DFT results

According to r²SCAN, Y4Pt2Ga5 (space group P2/m) has a gallium 4p occupation number per atom of 2.2 and an occupied Ga 4p band center relative to the Fermi level of -2.51 eV.
According to r²SCAN, YbFeRhGe2 (space group I-4m2) has a rhodium 4d occupation number per atom of 8.4, an occupied Rh 4d band center relative to the Fermi level of -3.00 eV, a germanium 4s occupation number per atom of 1.3, an occupied Ge 4s band center relative to the Fermi level of -9.49 eV, a germanium 4p occupation number per atom of 2.9 and an occupied Ge 4p band center relative to the Fermi level of -3.58 eV.